Calculated properties

Compound; Case; Method; Remark; Thermochemical threshold at 0 K [eV]
gas-phase EI fragmentation BFCl + e⁻ → [BF]⁺ + Cl + 2e⁻; -; CCSD(T)//ωB97X-D3(BJ); not checked against measurements; 13.81
reaction C₃F₆(g) + e⁻ → C₂F₃⁺(g) + CF₃(g) + 2e⁻; parent molecule: hexafluoropropene; r2SCAN-D4//ωB97X-D3(BJ); a ground state's spin is unsure; 14.08
gas-phase ion-pair formation e⁻ + SiH(NHtBu) → SiH⁻ + NHtBu⁺ (rearranged) + e⁻; -; ωB97M-V//ωB97X-D3(BJ); not checked against measurements; 8.16
the gas-phase dissociative ionization e⁻ + V(OH) → V + OH⁺ + 2 e⁻; -; r2SCAN-D4//ωB97X-D3(BJ); "not checked against measurements; a ground state's spin is unsure"; 17.95
gas-phase DEA pathway of C₃H₈ with C₂H₅⁻ as the ionic fragment and CH₃ as the neutral fragment; parent molecule: propane; ωB97M-V//ωB97X-D3(BJ); not checked against measurements; 4.01
gas-phase DEA pathway of P(SH)₂ with P(SH)⁻ as the ionic fragment and SH as the neutral fragment; -; CCSD(T)//ωB97X-D3(BJ); not checked against measurements; 1.37
gas-phase dissociative electron attachment e⁻ + SiH2(OSiMe3) → SiH(OSiMe3)⁻ + H; -; ωB97M-V//ωB97X-D3(BJ); not checked against measurements; 1.85
the gas-phase dissociative ionization e⁻ + PtI4 → PtI3 + I⁺ + 2 e⁻; -; CCSD(T)//ωB97X-D3(BJ); "not checked against measurements; includes a large, rough spin-orbit shift"; 11.20
formation of the Mo(O)H⁺/O⁻ ion pair in electron collisions with free MoO₂H molecules; -; B2GP-PLYP-D3(BJ)//ωB97X-D3(BJ); not checked against measurements; 13.13
the gas-phase dissociative ionization e⁻ + Rh(PF3)2 → Rh(PF3)⁺ + PF3 + 2 e⁻; -; ωB97M-V//ωB97X-D3(BJ); not checked against measurements; 9.05
the gas-phase dissociative electron attachment e⁻ + InMe2(NCO) → InMe(NCO) + CH3⁻; -; r2SCAN-D4//ωB97X-D3(BJ); not checked against measurements; 2.51
gas-phase dissociative electron attachment e⁻ + CH2tBu → tBu⁻ + CH2; parent molecule: neopentyl radical; CCSD(T)//ωB97X-D3(BJ); not checked against measurements; 4.07
SnCl⁻ + Br dissociation channel of electron attachment to an isolated SnClBr molecule; -; ωB97M-V//ωB97X-D3(BJ); not checked against measurements; 1.97
reaction Ru(C₂H₄)(CO)(g) + e⁻ → Ru(C₂H₄)⁺(g) + CO(g) + 2e⁻; -; r2SCAN-D4//ωB97X-D3(BJ); "not checked against measurements; a ground state's spin is unsure"; 9.23
the gas-phase dissociative electron attachment e⁻ + Te(OH)(OMe) → Te(OH)⁻ + OCH3; -; PBE0-D3(BJ)//ωB97X-D3(BJ); not checked against measurements; 0.45
fragmentation of gaseous Al(SiH₃)₂ into Al(SiH₃) and SiH₃⁻ upon electron capture; -; B2GP-PLYP-D3(BJ)//ωB97X-D3(BJ); not checked against measurements; 0.44
gas-phase DEA reaction SiCl₃(NH₃) + e⁻ → SiCl₂(NH₃) + Cl⁻; -; CCSD(T)//ωB97X-D3(BJ); not checked against measurements; -1.32
the gas-phase dissociative ionization e⁻ + AgCl(CNMe) → Ag(CNMe)⁺ + Cl + 2 e⁻; CNMe: methyl isocyanide; r2SCAN-D4//ωB97X-D3(BJ); not checked against measurements; 10.24
the gas-phase dissociative ionization e⁻ + BiF2 → BiF⁺ + F + 2 e⁻; -; B2GP-PLYP-D3(BJ)//ωB97X-D3(BJ); not checked against measurements; 12.12
gas-phase dissociative ionization e⁻ + SiMe2(NEt2) → SiMe2⁺ + NEt2 + 2 e⁻; -; B2GP-PLYP-D3(BJ)//ωB97X-D3(BJ); not checked against measurements; 10.58
gas-phase DEA reaction SeHF + e⁻ → SeH + F⁻; -; PBE0-D3(BJ)//ωB97X-D3(BJ); not checked against measurements; -0.02
gas-phase electron-impact dissociative ionization V(SH)₂ + e⁻ → SH⁺ + V(SH) + 2e⁻; -; r2SCAN-D4//ωB97X-D3(BJ); not checked against measurements; 13.70
the gas-phase dissociative electron attachment e⁻ + Ge(O)H → GeO + H⁻; -; ωB97M-V//ωB97X-D3(BJ); not checked against measurements; -0.16
gas-phase dissociative electron attachment e⁻ + InMe2Cl → InMeCl + CH3⁻; -; PBE0-D3(BJ)//ωB97X-D3(BJ); not checked against measurements; 2.63